Q: What does r2SCAN give for SrCrN₂ (P2₁/c, no. 14)?
A: The bulk modulus B_0 is 92 GPa.

Task: estimate the r2SCAN+rVV10 result for Cd₂SnGeN₄ (I4̄2m, no. 121).
Answer: bulk modulus B_0 152 GPa

Task: estimate the r2SCAN+rVV10 result for In₂Ga₄S₉ (P4̄n2, no. 118).
Answer: bulk modulus B_0 34 GPa

Task: estimate the r2SCAN result for Na₂Ti₄O₉ (sodium tetratitanate) (C2/m, no. 12).
Answer: bulk modulus B_0 114 GPa

Q: What does r2SCAN+rVV10 give for ZnSnBi2 (I-42d)?
A: The bulk modulus B_0 is 42 GPa.

Task: estimate the r2SCAN result for Pt₃AgSn₄ (Cmce, no. 64).
Answer: bulk modulus B_0 123 GPa

Q: What does r2SCAN+rVV10 give for BaSrBi₆ (Fm3̄m, no. 225)?
A: The bulk modulus B_0 is 47 GPa.

Q: What does r2SCAN+rVV10 give for HfSnSe₄ (Pmc2₁, no. 26)?
A: The bulk modulus B_0 is 32 GPa.